Bi2Ge3Te6 in #160, relaxed using the r2SCAN functional by r²SCAN (remark: without dispersion, so weakly bound layers or chains may lie too far apart; its Fermi surface is small, so slight doping could change this greatly; it has a gap, or nearly one, in some functional, so may be no metal) → a-axis ρ₀λ figure of merit in the constant-mean-free-path approximation 283 ×10⁻¹⁶ Ω m², resistivity–mean free path product for transport along c, constant-λ approximation 445 ×10⁻¹⁶ Ω m², ρ0λ from the directionally averaged conductivity in the constant-mean-free-path approximation 322 ×10⁻¹⁶ Ω m²
gaseous Al(dmap)I2, 10 Pa in 100 Pa of N2, dmap: 1-dimethylamino-2-propoxide by unimolecular rate theory on CCSD(T)//PBE0-D3(BJ) (remark: the same calculation in ωB97M-V missed its lab check on main-group rates) → lg(k/s⁻¹) at 100 °C, total for one-step unimolecular decomposition -23.9, lg(k/s⁻¹) at 200 °C, total for one-step unimolecular decomposition -15.8, lg(k/s⁻¹) at 300 °C, total for one-step unimolecular decomposition -10.1, lg(k/s⁻¹) at 400 °C, total for one-step unimolecular decomposition -5.9, temperature at which the total single-step unimolecular decomposition rate constant reaches 0.01 s⁻¹ 520 °C
one Cr atom on a free-standing trigonal-prismatic (1H) MoS2 monolayer lacking one S atom in the upper face and the S atom directly beneath it by rev-vdW-DF2 on r²SCAN+rVV10 geometries (remark: the same calculation in r2SCAN+rVV10 missed its lab check; the top is a crossing of two electronic states) → transition-state energy for penetration relative to the free atom -0.39 eV, transition-state energy of through-layer migration, adatom on the pristine layer as reference 1.00 eV
gas-phase dissociative ionization e⁻ + TaF4(OtBu) → TaF3(OtBu) + F⁺ + 2 e⁻ by ωB97M-V//ωB97X-D3(BJ) (remark: not checked against measurements) → 0 K thermochemical threshold energy 23.50 eV
adsorbed Al(N(CH3)2)Cl2 on the Al-terminated (110) facet of Al3Ti by rev-vdW-DF2 → d_min(Al–Ti), adsorbate Al to surface Ti 2.77 Å, shortest bond from adsorbate Al to surface Al 2.81 Å, d_min(N–Al), adsorbate N to surface Al 2.01 Å, d_min(Cl–Al), adsorbate Cl to surface Al 2.38 Å, length of the Al–N bond in the adsorbed state 1.99 Å, length of the C–N bond in the adsorbed state 1.48 Å
the aqueous cleavage of the Ge-H bond of GeH(GeH3)2-H (a cluster model of germanium) by water (helped by HF), 3 further explicit waters, etchant at 1 mol/L, direct path with no adduct by PBE0-D3(BJ)/SMD//B3LYP-D4 (remark: this method missed its lab check; ωB97M-V's barriers for Ge and SiGe are far above those from measured etch rates) → Gibbs energy of activation at 25 °C taken as the largest increase from the reactants or any preceding minimum 151.9 kJ mol⁻¹, log10(k_Eyring/s⁻¹) per bond at 25 °C with 1 mol/L etchant -13.8
adlayer of IrCp on Ir(111), 1.03 nm² surface supercell by rev-vdW-DF2 (remark: not checked against measurements; a forced packing, past saturation) → mean energy of formation per adsorbate from Ir(s), CH4(g) and H2(g) at 4.8 per nm² 5.93 eV
gaseous RuH(CO)3, name: tricarbonylhydridoruthenium by binary-encounter-Bethe (BEB) theory on Hartree-Fock orbitals with an ωB97M-V threshold (remark: not checked against measurements; Hartree-Fock's electronic state may differ from DFT's) → total ionization cross section at an incident electron energy of 10 eV 0.0932 Å², total ionization cross section at an incident electron energy of 12 eV 0.568 Å², total ionization cross section at an incident electron energy of 15 eV 1.71 Å², total ionization cross section at an incident electron energy of 20 eV 3.73 Å², total ionization cross section at an incident electron energy of 30 eV 7.77 Å², total ionization cross section at an incident electron energy of 50 eV 11.5 Å²
ZnO in #186, I1 stacking fault on (0001), biaxially stretched by 2% in the plane, recurring with a period of 48 Å by r²SCAN (remark: not checked against measurements) → calculated bandgap narrowing 0.041 eV, ΔEv relative to the perfect crystal 0.025 eV, conduction band offset relative to the perfect crystal (positive upward) -0.016 eV
free pair of neutral vanadium and niobium atoms, lowest potential curve found, separated-atom asymptote set to zero by scalar-relativistic LDA (remark: not checked against measurements) → V(r = 0.25 Å) 9733.7 eV, V(r = 0.3 Å) 6471.1 eV, V(r = 0.35 Å) 4333.7 eV, V(r = 0.4 Å) 2996.8 eV, V(r = 0.45 Å) 2149.2 eV, V(r = 0.5 Å) 1576.3 eV
anatase TiO2:Bi,Ta (1 Bi and 1 Ta at Ti sites, 8-formula-unit cell), minimum-energy configuration among those examined, at zero applied stress by GGA-PBEsol (remark: the same calculation in r2SCAN+rVV10 missed its lab check; these methods wrongly put other TiO2 phases below rutile) → energy relative to rutile -76.8 meV per formula unit
Si-terminated PtSi(011) slab with W substituted at one Si site 1.9 Å below the surface, shortest axis b, longest axis c by BEEF-vdW on rescaled rev-vdW-DF2 geometries (remark: the same calculation in rev-vdW-DF2 missed its lab check on pure metals) → substitution energy of W for Si relative to bulk W and bulk Si 2.93 eV, energy change on moving the impurity to this site from an equivalent site 5.1 Å below the surface -0.60 eV
vacant O site in amorphous In–Ga–Zn oxide (In:Ga:Zn = 1:3:2), structure 1, 168 atoms per cell, EF = EC, μ = ½E(O2) by DD-PBE0 (remark: a learned potential made the glass; not checked against measurements; corrected for the glass's own relaxation) → E_f + Em (lowest formation energy, long-range migration barrier), q = +2 5.34 eV
Be2Hf in #191 by GGA-PBEsol (remark: not checked against measurements; the lattice has imaginary phonons at 295 K in one or more functionals) → spin-summed Fermi surface area 33.4 Å⁻², average Fermi velocity 5.08 ×10⁵ m/s, Fermi-level DOS per atom 0.535 states/(eV atom)
tetragonal P42/nmc ZrO2 with Y substituting 12.5% of the cation sites and F substituting 6.25% of the anion sites, cell and ions relaxed to zero stress, single Zr28Y4O60F4 SQS cell by HSE06 on r²SCAN+rVV10 geometries (remark: not checked against measurements) → highest occupied level relative to that of the polar Pca2_1 phase, aligned at the anions -0.13 eV, conduction-band offset relative to the polar Pca21 phase (anion-aligned) 0.13 eV
gallium zinc oxide (amorphous, 1 Ga per 2 Zn), Zn atom (bonded to 4 O; 2.94 Å from the defect) at an O vacancy holding one H (charge -1; as H on metal; the missing O was bonded to 1 Ga and 3 Zn; nearest metals Zn at 1.5 Å, Zn at 1.6 Å, Zn at 1.8 Å, Zn at 2.0 Å and Zn at 3.3 Å) by HSE06 on r²SCAN geometries (remark: such values missed their lab check; a learned potential made the glass; metals trap two of the electrons, and in HSE06 such forms are almost never as stable as charge +1) → nuclear quadrupole coupling constant C_Q of ⁶⁷Zn 27.1 MHz
unmodified ZrO2(-111) in the monoclinic phase, ordered monolayer of the carboxylic acid C9H18O2 (R-COOH → RCOO* + H*, R = octyl, H* on a surface anion), molecular coverage 4.51 nm⁻², 2 per periodic cell by rev-vdW-DF2 → gauche defect count of the molecular tails 0 per cell, average number of bonds to the surface 1.5 per molecule, mean O_ads–Zr_surf bond length 2.22 Å
amorphous Si3N4 film surface with NH2 and NH site densities of 4.3 and 4.3 nm⁻², respectively, reaction N-H* + BCl3 → N-BCl2* + HCl, 1.16 nm² surface unit cell by r²SCAN+rVV10 (remark: not checked against measurements; its edge-sharing tetrahedra may be unusually reactive; one patch of a glass that a learned potential made; the slab has a lower form) → ΔEr for non-interacting reactants going to non-interacting products -0.54 eV
the gas-phase ion-pair formation e⁻ + SnMe2(OMe) → SnMe(OMe)⁺ + CH3⁻ + e⁻ by CCSD(T)//ωB97X-D3(BJ) (remark: not checked against measurements) → 0 K thermochemical threshold energy 9.29 eV
Zn(NiPr2)⁺ + H dissociation pathway of isolated ZnH(NiPr2)⁺ by ωB97M-V//ωB97X-D3(BJ) (remark: not checked against measurements; a ground state's spin is unsure) → dissociation energy at 0 K 3.30 eV
rock-salt NbC in #225 by RPBE//rev-vdW-DF2 (remark: not checked against measurements) → enthalpy of formation at 298 K (harmonic approximation) -0.555 eV atom⁻¹
non-crystalline Al2SiO5, reaction Si-O + H2O → Si-OH + H-O of one molecule with one Si-O bond, at one 1.61 Å bond picked for a low product, with the attacked Si bonded to 4 O, and the leaving O to 1 Si and 1 Al at an angle of 113° to the bond, with the molecule beside it, before it reacts by r²SCAN+rVV10 (remark: a learned potential made the glass; other bonds change too) → distance between the attacked Si and the leaving O 1.63 Å, interatomic distance from the attacked Si center to the O of the reacting molecule 3.68 Å, d(O_molecule–H_transferred) 1.01 Å, interatomic distance between the departing O and the migrating H 1.62 Å
wurtzite-type AlN with zinc substituted on 16.7% and silicon on 16.7% of the cation sites, (0001) film, +2% biaxial strain, one Al32Zn8Si8N48 SQS, single-domain by r²SCAN+rVV10 → clamped-ion contribution to the piezoelectric constant e33 -0.46 C m⁻², internal-relaxation part of the piezoelectric stress coefficient e33 2.01 C m⁻², clamped-ion elastic stiffness constant c33 454 GPa
Mo(110), with half a layer of O in threefold hollows (2×1), C atom (bonded to H and 2 N; C-N 1.33 Å) of intact adsorbed 1,2,4-triazole, coverage 0.89 per nm² by PBEsol ΔSCF on r²SCAN+rVV10 geometries (remark: its lab check passed, but had no case like this) → binding energy of the C 1s photoemission line (zero at the Fermi level, calibrated using one measured line) 286.17 eV
α-cristobalite SiO2(101) with 4.9 single silanols per nm², etch step (*O)2(*S)SiF + HCl(g) → (*O)2SiClF + *SH (HCl breaking the Si-S back bond; S in place of one of the site's O neighbours), 1.63 nm² cell by RPBE//r²SCAN+rVV10 (remark: not checked against measurements) → E_ads of the reactant (negative if bound) -0.05 eV, energy of reaction (infinitely separated reactants to product) 1.46 eV
4H-polytype SiC(000-1) otherwise covered by H, reaction SiHCl3(g) → SiHCl2* + Cl* (dissociative adsorption) at two neighbouring top atoms (bare C and bare C), surface cell area 0.98 nm² by transition-state theory on r²SCAN+rVV10 (remark: this method missed its lab check on barriers; a spin crossing wasn't calculated; its electronic state is in doubt) → lg(r/s⁻¹) per free surface site, gas → TS, 1 Torr, 1100 °C 0.4, lg(r/s⁻¹) per free surface site, gas → TS, 1 Torr, 1350 °C 0.7, lg(r/s⁻¹) per free surface site, gas → TS, 1 Torr, 1600 °C 1.0, log10 k_ads→TS (k in s⁻¹) at 1100 °C 9.6
B33 NiZr in #63, after r2SCAN structural relaxation, unit cell with a < c < b by r²SCAN with spin–orbit coupling + Boltzmann transport with a constant mean free path (remark: the same calculation in r2SCAN missed its lab check; the lattice has imaginary phonons at 295 K in one or more functionals) → effective carrier density derived from the magnitude of the averaged Hall coefficient at 295 K 21.0 ×10²² cm⁻³, Hall mobility per nm of mean free path at 295 K 0.186 cm²/Vs
diamond cubic Si in Fd-3m, interstitial Y, charge +1, spin 1, about C3v symmetry, nucleus: Si with 4 Si at 2.34 to 2.36 Å, 4.55 Å from the atom with the most spin, mean of 6 alike by DD-PBE0 on HSE06 geometries (remark: the ground state is unsure; the isotropic part lacks core polarization) → isotropic hyperfine constant a(²⁹Si) -13.2 MHz, ²⁹Si anisotropic hyperfine parameter b (with A∥ = a + 2b) -0.08 MHz
one Fe atom on a free-standing trigonal-prismatic (1H) TaS2 monolayer missing one S atom from its upper face by rev-vdW-DF2 (remark: not checked against measurements) → through-layer migration barrier for an atom landing on the upper face, relative to its landing site 1.52 eV, through-layer migration barrier for an atom landing on the lower face, relative to its landing site 1.78 eV
wz-Al0.75Sc0.25N with a cation-site La concentration of 8.33%, (0001) layer biaxially strained by +2%, one Al32Sc12La4N48 quasirandom cell, no configurational averaging by LDA (remark: not checked against measurements) → lattice parameter a 3.337 Å, c-axis length 4.906 Å
ruthenium growth on Ru(0001) by thermal ALD with sequential pulses of Ru(COD)(CO)3 and H2, doses: 10 Pa for 2 s then 100 Pa for 10 s, with 5 s purges, cod: 1,5-cyclooctadiene by a mean-field microkinetic model on r²SCAN+rVV10//rev-vdW-DF2 (worse than guessing on published processes) (remark: this model missed its lab check; the model has no sink for the precursor's carbon, so any that stays limits growth; no growth of Ru, with solid C favoured; that may be false, as this functional puts deposition too far uphill) → net Ru loading per cycle at T = 300 °C 0.00 atoms/nm²
the reaction SiF2N(CH3)2* → SiFN(CH3)2* + F* on Co/Si-terminated CoSi(100) by RPBE//rev-vdW-DF2 (remark: not checked against measurements) → surface reaction energy ΔE, each adsorbate in its own cell 0.84 eV